DFT results

[optB88-vdW//PBE0-D3(BJ)] gas-phase reaction Al(C2H5)2I → AlH(C2H5)I + C2H4 (remark: the same calculation in ωB97M-V missed its lab check on main-group barriers): activation enthalpy of an individual reaction step at 298 K = 116.4 kJ mol⁻¹
[r2SCAN+rVV10] wurtzite ZnO with Li on 16.7% of the cation sites and In on 16.7% of the cation sites, stress-free, one quasi-random Zn32Li8In8O48 cell, single domain (remark: this method missed its lab check): piezoelectric modulus d33 = 45.7 pm/V, piezoelectric modulus d31 = -18.6 pm/V, piezoelectric modulus d15 = -16.2 pm/V, effective thin-film piezoelectric constant d33,f, clamped in plane, along c = 17.93 pm/V
[ωB97X-D3(BJ)] product complex of the vapor-phase ligand redistribution MoCl4 + Zn(C2H5)2 → Mo(C2H5)Cl3 + Zn(C2H5)Cl, triplet state: Mayer bond order of the shorter additional Cl-Zn bond between the two reactants = 0.26, Cl–Zn bond length for the longer additional bond between the two reactants = 2.58 angstrom, Mayer bond order of the longer additional Cl-Zn bond between the two reactants = 0.26, Hirshfeld charge of the first reactant fragment = -0.24 e, net spin population on the first reactant fragment = 1.96
[harmonic transition-state theory on rev-vdW-DF2] elementary step RhH(PF3)3* → Rh(PF3)3* + H* on the Si-terminated (011) surface of MnP-type RhSi (axes b < a < c) (remark: this method missed its lab check on barriers): 200 °C forward rate constant, log10(k/s⁻¹) = 13.0, 300 °C forward rate constant, log10(k/s⁻¹) = 13.0, 400 °C forward rate constant, log10(k/s⁻¹) = 13.1, base-10 logarithm of the per-site reverse rate constant in s⁻¹ at 300 °C and unit coverages = 10.6
[DFT (r2SCAN)] Ge dangling-bond centre with two Ge and one Si neighbours near the interface of SiO2 and relaxed Si0.25Ge0.75(001), 0.5 Å into the Si0.25Ge0.75 from interface 2, total charge +1, reaction: Ge-H + H on an anion → bare Ge + H2 (remark: one path at one site in one model; the same calculation in HSE06 missed its lab check): forward activation energy = 0.35 eV, reverse barrier = 0.35 eV, ΔE = E_final − E_initial = 0.01 eV
[optB88-vdW//rev-vdW-DF2] Rh(C2H4)F5 adsorbed on the Al/Rh-terminated RhAl(110) surface (remark: the same calculation in rev-vdW-DF2 missed its lab check; some starts fell apart, so it may be short-lived): formation energy relative to Rh(s), CH4(g), HF(g) and H2(g) = 1.12 eV
[r2SCAN+rVV10] 3-atom silver cluster adsorbed on θ-TaN(0001) whose next N sites are all filled by NH, lowest-lying isomer found, unreacted with the support (remark: this method missed its lab check; the program warned about an electronic state; the slab's magnetism may be an artefact; an idealized termination): E_b = [n E_adatom/slab − E_cluster/slab − (n − 1) E_slab]/n = 1.06 eV, energy required to detach a single atom from the cluster onto the bare surface as an isolated adatom = 1.51 eV, E/atom above the bulk metal = 1.58 eV, average binding energy per atom of the supported cluster, free-atom reference (positive = bound) = 1.59 eV
[DFT (r2SCAN)] amorphous In-Ga oxide (In:Ga = 1:2), O atom (bonded to 2 In and 1 Ga; 3.52 Å from the defect) at an O vacancy (charge 0; the missing O was bonded to 2 In and 1 Ga; nearest metals Ga at 1.6 Å, In at 1.9 Å, In at 2.4 Å, Ga at 3.0 Å and Ga at 3.4 Å) (remark: such values missed their lab check; a learned potential made the glass): ¹⁷O quadrupole coupling constant (C_Q) = 4.90 MHz, asymmetry η_Q of the quadrupole coupling tensor = 0.70
[detailed balance with unit sticking on r2SCAN+rVV10//rev-vdW-DF2] HI on Al-terminated γ-TiAl(110) (remark: the same calculation in rev-vdW-DF2 missed its lab check on binding energies; the slab's lower magnetic state isn't used): log10 of the desorption rate constant in s⁻¹ at 200 °C = 12.0, log10 of the desorption rate constant in s⁻¹ at 300 °C = 12.3, log10 of the desorption rate constant in s⁻¹ at 400 °C = 12.6
[RPBE//rev-vdW-DF2] elementary step CCO* + * → C2* + O* on Rh(111): barrier height from the adsorbed reactant to the transition state = 3.08 eV
[HSE06 on r2SCAN geometries] amorphous InGaO_x (In/Ga = 1/1), O atom (bonded to 1 In and 2 Ga; 2.72 Å from the defect) at an O vacancy holding one H (charge +1; as H on metal; the missing O was bonded to 1 In and 2 Ga; nearest metals Ga at 1.8 Å, Ga at 2.2 Å, In at 2.5 Å, Ga at 2.8 Å and In at 3.6 Å) (remark: such values missed their lab check; a learned potential made the glass): ¹⁷O quadrupole coupling constant (C_Q) = 5.11 MHz
[r2SCAN+rVV10] CO adsorbed on the clean anatase TiO2(101) surface, non-dissociative adsorption, θ = 0.86 nm⁻²: E_def,surf = 0.05 eV, deformation energy of the adsorbate = 0.00 eV, adsorbate-slab interaction energy, excluding deformation energies = -0.56 eV, adsorption energy contribution from nonlocal vdW correlation = -0.12 eV, change in zero-point energy upon adsorption = 0.05 eV, highest-frequency harmonic mode of the adsorbate = 2238 1/cm
[r2SCAN ΔSCF] glassy Ga2O3, Ga atom (neighbours O at 1.92, 1.97, 1.97, 1.99 and 2.05 Å; H at 1.72 Å; nearest metal Ga at 2.69 Å; 1.72 Å from the defect) at interstitial H (charge -1; as H on metal; nearest metals Ga at 1.7 Å, Ga at 1.8 Å, Ga at 2.6 Å, Ga at 3.2 Å and Ga at 3.4 Å) (remark: not checked against measurements; a learned potential made the glass; usually not the lowest form at this charge; without the cell's charged background, about 0.2 eV higher per unit of positive charge): XPS chemical shift ΔE_b of the Ga 2p level relative to its mean in the defect-free film = -0.88 eV
[hybrid DFT (HSE06)] tetragonal (P42/nmc) HfO2 with Al on 12.5% of the cation sites and compensating vacancies on 3.12% of the O sites, with the dopants clustered on neighbouring sites, fully relaxed Hf28Al4O62 supercell (remark: the same calculation in r2SCAN+rVV10 missed its lab check; the tetragonal cell is distorted, and is tetragonal only on average): average clamped static dielectric constant = 24.4, smallest principal static relative permittivity, strain-clamped = 17.2, intermediate principal component of the static permittivity tensor (clamped) = 24.6, maximum principal static dielectric constant, strain-clamped = 31.4
[DD-PBE0 on r2SCAN geometries] an extra Mg atom in amorphous AlN, charge +2, Fermi level at mid-gap, mean over cells' lowest sites (remark: not checked against measurements; a learned potential made the glass; the glass settled further in some cells): solution energy with a gas-phase Mg atom as reference = -1.83 eV
[r2SCAN+rVV10] cerium-doped Hf0.5Zr0.5O2, monoclinic P21/c polymorph, 6.25% cation-site doping, epitaxial constraint: polar phase (001), biaxial strain +2%, orientation of lowest energy for this phase, 1 SQS, Hf15Zr15Ce2O64: density = 7.849 g cm⁻³, effective polar optical phonon frequency = 339 1/cm